DFT-PBEsol predicts that tetragonal LaIn₆ (101) [P4/nbm, no. 125] (slab thickness = 7.8 Å) has an E_surf of 0.70 J/m².
DFT-PBEsol predicts that the (100) surface of Ba4SbI5 [C2/m] (10.1 Å film) has an E_vac − E_VBM of 4.13 eV.
DFT-r2SCAN predicts that cubic Cd₄LaGd₃Pd₈ [Pm3̄m, no. 221] (remark: doubtful: it includes the strain energy of another functional's geometry) has a mixing energy relative to CdLaPd₂ and CdGdPd₂ in the R3̄m structure of 17.49 meV per atom.
r2SCAN+D3(BJ) gives orthorhombic MgCd₂O₃ [Cmc2₁, no. 36] a computed band gap of 1.32 eV.